| compound | symmetry | theory | volume [Å³ per atom] |
|---|---|---|---|
| Ga₆As₅Sb | Cm | PBEsol | 23.9 |